With optB88-vdW//rev-vdW-DF2, we obtain for the reaction CHCCHCHCC* + O* → CCCHCHCC* + OH* on the Rh(100) surface (remark: not checked against measurements) a reaction energy for separately adsorbed reactants and products of 0.11 eV.
With HSE06-D3(BJ)//r²SCAN+rVV10 with a ωB97M-V cluster correction, we obtain for the etch step I(g) → I (on its neighbour Ge), with the surface's Ge-Ge (the named bond) parted, and Ge-H formed (the first reaction of I• near the Ge-Ge dimer bond of (*Ge)2(*GeH)GeI) on Ge(100) 2×1 with both atoms of every dimer bearing one H (1.28 nm² cell) (remark: not checked against measurements; its electronic state is in doubt; without the halogen atom's spin-orbit coupling) a reaction energy referenced to the separated reactants of -0.82 eV.
With optB88-vdW//rev-vdW-DF2, we obtain for the reaction Ir(CH2CHCHCH2)(Cp)* → Ir(cyclo[CCHCHCHCH])(CH2CHCHCH2)* + H* on Ir(100) (remark: this method puts whole depositions too far uphill; an adsorbate's ring lies on the surface, and has nearly left its metal) a reaction energy for separately adsorbed reactants and products of -4.12 eV.
Calculations on the reaction AlH2(acac)* → AlH2* + acac* on Al-terminated Ni2Al3(10-11) (acac: acetylacetonate) with rev-vdW-DF2 (remark: this method puts whole depositions too far uphill; a bond is so stretched that an adsorbate may be little more than its pieces) yield a reaction energy for separately adsorbed reactants and products of 0.34 eV.